Simulation summary

According to r2SCAN meta-GGA, interstitial H in Li2MnN2 (space group Ibam) has a binding energy of one added H atom of -0.38 eV, a volume that one added H atom takes up of 5.1 Å³ and a change of the cell's net moment with one H atom added of 1 μB. According to r2SCAN meta-GGA, the point defect $\mathrm{H_{i}}$ in Co$_3$Ni (space group P6$_3$/mmc) has a binding energy of one added H atom of -0.16 eV, a volume that one added H atom takes up of 2.4 Å³, a change of the cell's net moment with one H atom added of 0.27 μB and a net moment lost on adding one H atom of -0.27 μB. At the r2SCAN meta-GGA level, the point defect $\mathrm{H_{i}}$ in Hf$_3$AlC$_2$ MAX phase (space group P6$_3$/mmc) shows a binding energy of one added H atom of 0.36 eV, a volume that one added H atom takes up of -0.9 Å³ and a change of the cell's net moment with one H atom added of 0.00 μB. At the r2SCAN meta-GGA level, the point defect $\mathrm{H_{i}}$ in Pd$_{15}$PtBi$_4$ (space group P4/mmm) shows a binding energy of one added H atom of 0.13 eV, a volume that one added H atom takes up of 3.8 Å³ and a change of the cell's net moment with one H atom added of 0.00 μB.